Simulation summary

Ge2Si [#119], +2% (110) biaxial strain
functional: DFT (PBEsol)
lowest optical-branch frequency at the BZ center (negative for an imaginary mode): 79.92 cm-1

KLaZr2O6 [P4/mmm], on the lattice of KLaTi2O6
functional: PBEsol+U
lowest optical-branch frequency at the BZ center (negative for an imaginary mode): -172.0 cm-1

YSc2In2N5 [#44], +1% (001) biaxial strain
functional: DFT (LDA)
lowest optical-branch frequency at the BZ center (negative for an imaginary mode): 98.46 cm-1

BaHfZn2 [#123], uniaxial strain ε = +1% along [110]
functional: SevenNet-l3i5 (machine-learned potential)
remark: doubtful: it relaxed to a cell whose proportions differ from the given one's by over 8%
lowest optical-branch frequency at the BZ center (negative for an imaginary mode): 60.90 cm-1